First-principles data

Within HSE, trigonal Ba2Sr3Ta4O15 (P3m1, no. 156) (remark: doubtful: the cell and its end members may not have kept one structure) is found to have an energy of mixing from Ba5Ta4O15 and Sr5Ta4O15 in the P-3m1 structure of 2.957 meV/atom.

A neutral Au vacancy in Ni4AuAl3 (P4/mmm) (32-atom cell) was studied in GGA-PBEsol (remark: doubtful: the average over energy may be far from the value at the Fermi level itself, and can even change the other way), where its density of states within about 0.4 eV of the Fermi level equals 0.486 states/eV per atom.

Within HSE12, orthorhombic HgGeSe(110) surface (Pmn2_1, no. 31) (16.6 Å film) is found to have an electron affinity of 4.42 eV.

Within HSE, the point defect Si_{Al} in orthorhombic GeAl2O4 (Ama2, no. 40) (1 in 12) is found to have a calculated widest gap near the Fermi level of 3.196 eV, a calculated gap between filled and empty levels of 1.667 eV, a net spin moment of the cell of 1 μB and a largest spin moment on one atom of 0.190 μB.

Ag2CuSbTe4 (I-42m) was studied in r²SCAN, where its lattice constant a equals 6.228 Å and its lattice constant c equals 12.92 Å.

tetragonal BaIrPtGa2 (P4/nmm, no. 129) was studied in r²SCAN+SOC, where its calculated band gap equals 0.00 eV.

monoclinic Sc3AlSe4Te2 (C2, no. 5) was studied in GGA-PBEsol, where its bulk modulus equals 45 GPa.

Within WC, rhombohedral In5NP3As(11-20) surface (R3m, no. 160) (6.1 Å film) is found to have an electron affinity of 4.27 eV.

Within GGA-PBEsol, rhombohedral Ag6Cu(11-20) surface (R-3m, no. 166) (4.3 Å film) is found to have a calculated band gap of 0.00 eV.

Within EAM (force field), rhombohedral FePd3(11-20) surface (R-3m, no. 166) (5.4 Å film) is found to have a surface energy of 1.79 J/m².

The point defect V_{Fe}[0] (site 1 of 2) in rhombohedral NaFe2BiO6 (R3, no. 146) (40-atom cell, from the pure elements) was studied in r²SCAN, where its formation energy equals 5.49 eV.

rhombohedral SiSbSe3 (R-3, no. 148) was studied in HSE06+D3(BJ), where its electron effective mass equals 0.16 electron masses.

antifluorite Mg2C(110) surface (15.3 Å film) was studied in PBEsol+D3(BJ), where its ionization energy equals 4.03 eV.

Within PET-OMat-S (machine-learned potential), monoclinic TiSn2S2TeSe3 (Cm, no. 8) (remark: doubtful: it includes the strain energy of another functional's geometry) is found to have a formation energy of -0.50 eV per atom.

monoclinic ordered InAs0.2Sb0.8 (Cm, no. 8) was studied in r²SCAN+D3(BJ)-ATM (remark: doubtful: it includes the strain energy of another functional's geometry), where its formation energy equals -0.24 eV per atom.

monoclinic K4H2ClBr (P2/m, no. 10) was studied in HSE12, where its calculated widest gap near the Fermi level equals 5.029 eV and its calculated gap between filled and empty levels equals 5.029 eV.